Q: What does WC give for Zn₂PCl₂ [C2/m]?
A: The volume per atom is 20 Å³ per atom.